Computed values

α-cristobalite SiO2(101) surface with 4.9 single silanol groups per nm², band of the bend of OH bonded to Si (mixed with the Si-O stretch of OH bonded to Si; the 4th highest in wavenumber of 4 such; one mode per cell) at the reacting site after the step O-H* + Si(nPr)(OMe)3 → O-Si(nPr)(OMe)2* + MeOH, 1.6 nm² cell | rev-vdW-DF2 (remark: not checked against measurements; the product may have lower forms) | infrared intensity I⊥ (per cell, field perpendicular to the surface plane): 0.5 km/mol